Computed values

[PBE+D3(BJ)] In3GaSe4 (P3m1, #156), Sb substituting for Se (site 4 of 4), -2% equibiaxial strain parallel to (0001), Sb doping level 6.25%: cell parameter a = 3.883 angstrom, unit cell dimension c = 16.90 angstrom, average of the 3 shortest interatomic distances from the doping site = 2.841 angstrom, ΔV_atom/V_atom = 1.049 %
[DFT-PBEsol] Si2CGe (P3m1, #156), (11-20) surface, slab thickness = 6.8 Å: average nearest-neighbour interatomic distance = 1.997 angstrom, separation of the film's two opposite outermost atomic planes = 6.782 angstrom, minimum interatomic distance = 1.825 angstrom
[PET-MAD-S 1.6 (machine-learned potential)] YScAs2 (P4/mmm, #123), (110) surface, slab thickness = 11.2 Å: surface energy σ = 0.73 J/m²
[r2SCAN+rVV10] Ta2WMoSi8 (Cmm2, #35), Nb substituting for Ta (site 1 of 2), 16.7% Nb doping: density of states N(E) averaged over approximately E_F ± 0.4 eV = 0.227 states/eV per atom
[DFT-PBEsol] Cs2S3 (Cmc21, #36), (100) surface, slab thickness = 7.6 Å: E_vac − E_CBM = 2.56 eV
[DFT-r2SCAN] wurtzite GaAs (P63mc), (11-20) surface, 4.1 Å film: average nearest-neighbour interatomic distance = 2.388 angstrom, separation of the film's two opposite outermost atomic planes = 2.421 angstrom, minimum interatomic distance = 2.388 angstrom
[PBE+D3(BJ)] lonsdaleite (C) (P63/mmc), (10-10) surface, 4.3 Å film, hydrogen-capped: E_vac − E_CBM = 1.04 eV
[DFT-PBEsol] Na3N (P6/mmm, #191), (11-20) surface, slab thickness = 8.9 Å: average nearest-neighbour interatomic distance = 2.366 angstrom, minimum interatomic distance = 2.359 angstrom